{"compound": "deposition of solid Mo from gaseous MoO2Cl2 and HCOOH by MoO2Cl2 + 3 HCOOH → Mo + 3 CO2 + 2 HCl + 2 H2O, with all other species gaseous", "method": "rev-vdW-DF2", "remark": "this method missed its lab check, putting depositions too far uphill", "electronic energy of reaction [eV]": 0.55, "Gibbs free energy change at 200 °C for gaseous reactants and products each at 1 bar [eV]": -1.37, "Gibbs free energy change at 300 °C for gaseous reactants and products each at 1 bar [eV]": -1.73, "Gibbs free energy change at 400 °C for gaseous reactants and products each at 1 bar [eV]": -2.09}
{"compound": "reaction 5 Al(C2H5)3(g) + TiI4(g) → TiAl(s) + 4 Al(C2H5)2I(g) + 7 C2H2(g) + 21/2 H2(g)", "method": "rev-vdW-DF2", "remark": "this method missed its lab check, putting depositions too far uphill", "electronic energy of reaction [eV]": 20.48, "Gibbs free energy change at 200 °C for gaseous reactants and products each at 1 bar [eV]": 8.25, "Gibbs free energy change at 300 °C for gaseous reactants and products each at 1 bar [eV]": 6.22, "Gibbs free energy change at 400 °C for gaseous reactants and products each at 1 bar [eV]": 4.17}
{"compound": "reaction RhCp(CO)2(g) + 12 H2O(g) → Rh(s) + 7 CO2(g) + 29/2 H2(g)", "method": "r²SCAN+rVV10//rev-vdW-DF2", "remark": "this method missed its lab check, putting depositions too far uphill", "electronic energy of reaction [eV]": 4.83, "Gibbs free energy change at 200 °C for gaseous reactants and products each at 1 bar [eV]": -1.69, "Gibbs free energy change at 300 °C for gaseous reactants and products each at 1 bar [eV]": -2.53, "Gibbs free energy change at 400 °C for gaseous reactants and products each at 1 bar [eV]": -3.41}
{"compound": "reaction 1/2 [IrCl3]2(g) + 3/14 Si3H8(g) → Ir(s) + 9/14 SiHCl3(g) + 15/14 HCl(g)", "method": "RPBE//rev-vdW-DF2", "remark": "this method missed its lab check, putting depositions too far uphill", "electronic energy of reaction [eV]": -3.24, "Gibbs free energy change at 200 °C for gaseous reactants and products each at 1 bar [eV]": -3.82, "Gibbs free energy change at 300 °C for gaseous reactants and products each at 1 bar [eV]": -3.93, "Gibbs free energy change at 400 °C for gaseous reactants and products each at 1 bar [eV]": -4.05}
{"compound": "the reaction Ru(cod)(CO)3(g) + 19 H2O(g) → Ru(s) + 11 CO2(g) + 25 H2(g)", "system": "cod: 1,5-cyclooctadiene", "method": "rev-vdW-DF2", "remark": "this method missed its lab check, putting depositions too far uphill", "electronic energy of reaction [eV]": 7.94, "Gibbs free energy change at 200 °C for gaseous reactants and products each at 1 bar [eV]": -4.78, "Gibbs free energy change at 300 °C for gaseous reactants and products each at 1 bar [eV]": -6.50, "Gibbs free energy change at 400 °C for gaseous reactants and products each at 1 bar [eV]": -8.29}
{"compound": "net deposition reaction NbI5 (g) + 9⁄2 SiH3CH3 (g) -> NbSi2 (s) + 5⁄2 SiI2 (g) + 27⁄4 H2 (g) + 9⁄2 CH3 (g)", "method": "rev-vdW-DF2", "remark": "this method missed its lab check, putting depositions too far uphill", "electronic energy of reaction [eV]": 11.01, "Gibbs free energy change at 200 °C for gaseous reactants and products each at 1 bar [eV]": 5.00, "Gibbs free energy change at 300 °C for gaseous reactants and products each at 1 bar [eV]": 3.93, "Gibbs free energy change at 400 °C for gaseous reactants and products each at 1 bar [eV]": 2.84}
{"compound": "reaction Ru(C6H6)(chd)(g) + Al(CH3)3(g) → RuAl(s) + chd(g) + 25/21 C6H6(g) + 3/14 H2(g) + 13/7 CH4(g)", "system": "chd: 1,3-cyclohexadiene", "method": "optB88-vdW//rev-vdW-DF2", "remark": "this method missed its lab check, putting depositions too far uphill", "electronic energy of reaction [eV]": -2.87, "Gibbs free energy change at 200 °C for gaseous reactants and products each at 1 bar [eV]": -4.04, "Gibbs free energy change at 300 °C for gaseous reactants and products each at 1 bar [eV]": -4.27, "Gibbs free energy change at 400 °C for gaseous reactants and products each at 1 bar [eV]": -4.50}